With PW6B95-D3(BJ)//ωB97X-D3(BJ), we obtain for the reactant complex of the gas-phase protolysis Al(CH3)2Cl + CH3CH(CH3)OH → Al(CH3CH(CH3)O)(CH3)Cl + CH4 (singlet) (remark: not checked against measurements) an enthalpy at 298 K relative to the separated reactants of -101.2 kJ/mol.

With ωB97M-V//ωB97X-D3(BJ), we obtain for the product complex of the gas-phase ligand exchange WH2Cp2 + BCl3 → WHCp2Cl + BHCl2 (S = 0) (remark: not checked against measurements) an enthalpy at 298 K relative to the separated reactants of -49.0 kJ/mol.

Calculations on the reactant-side complex (gas-phase protolysis, Nb(CH₃O)₃F₂ + CH₃OH → Nb(CH₃O)₄F + HF) (S = 0) with PW6B95-D3(BJ)//ωB97X-D3(BJ) (remark: not checked against measurements) yield an enthalpy at 298 K relative to the separated reactants of -63.6 kJ/mol.

With r2SCAN-D4//ωB97X-D3(BJ), we obtain for an intermediate in the formation of Ta(NH₂)₂I₃ and HI from Ta(NH₂)I₄ and NH₃ by vapor-phase protonolysis (total spin 0, its only reacting bonds being the reactant-side H-N and the product-side Ta-N) (remark: not checked against measurements) an enthalpy at 298 K relative to the separated reactants of -16.4 kJ/mol.

With PW6B95-D3(BJ)//ωB97X-D3(BJ), we obtain for the product complex of the gas-phase ligand exchange Al(C2H5)2Cl + Zn(C2H5)2 → Al(C2H5)3 + Zn(C2H5)Cl (singlet) (remark: not checked against measurements) an enthalpy at 298 K relative to the separated reactants of -69.8 kJ/mol.

With r2SCAN-D4//ωB97X-D3(BJ), we obtain for the reactant complex of the gas-phase reaction Mo(MeCp)(CO)(NO) + Si(CH3)(OSiH3)3 → Mo(Si(OSiH3)3)(MeCp)(CH3)(CO)(NO) (singlet; second reactant: a molecular model of a methyl; surface modeled: a low-k organosilicate) (remark: not checked against measurements) an enthalpy at 298 K relative to the separated reactants of -169.9 kJ/mol.

With ωB97M-V//ωB97X-D3(BJ), we obtain for the product complex of the gas-phase ligand exchange MoCp2Cl2 + BH3 → MoHCp2Cl + BH2Cl (singlet) (remark: not checked against measurements) an enthalpy at 298 K relative to the separated reactants of -113.9 kJ/mol.

With PBE0-D3(BJ)//ωB97X-D3(BJ), we obtain for the reactant complex of the gas-phase oxidative addition Rh(EtCp) + SiHCl3 → RhH(SiCl3)(EtCp) (triplet state) (remark: not checked against measurements) an enthalpy at 298 K relative to the separated reactants of -77.4 kJ/mol.

With ωB97M-V//ωB97X-D3(BJ), we obtain for the product complex of the gas-phase silylation Ru(CH2CHCH2)2(cod) + SiH4 → Ru(CH2CHCH2)(SiH3)(cod) + CH3CHCH2 (singlet; cod: 1,5-cyclooctadiene) (remark: not checked against measurements) an enthalpy at 298 K relative to the separated reactants of -34.8 kJ/mol.

Calculations on the pre-reactive complex of H with Zr(N(CH₃)₂)4 ahead of the gas-phase abstraction to Zr(CH₃NCH₂)(N(CH₃)₂)3 + H₂ (spin doublet) with r2SCAN-D4//ωB97X-D3(BJ) (remark: not checked against measurements) yield an enthalpy at 298 K relative to the separated reactants of -54.5 kJ/mol.

Calculations on the reactant-side complex (gas-phase protolysis, WO(OH)₂F₂ + H₂O → WO(OH)₃F + HF) (S = 0) with PW6B95-D3(BJ)//ωB97X-D3(BJ) (remark: not checked against measurements) yield an enthalpy at 298 K relative to the separated reactants of -58.1 kJ/mol.

Calculations on an intermediate of the gas-phase ligand exchange Ta((CH3)3CN)(N(CH3)2)3 + SiH2I2 → Ta((CH3)3CN)(N(CH3)2)2I + SiH2IN(CH3)2 (singlet spin state, old bonds retained alongside the new) with ωB97M-V//ωB97X-D3(BJ) (remark: not checked against measurements) yield an enthalpy at 298 K relative to the separated reactants of -37.2 kJ/mol.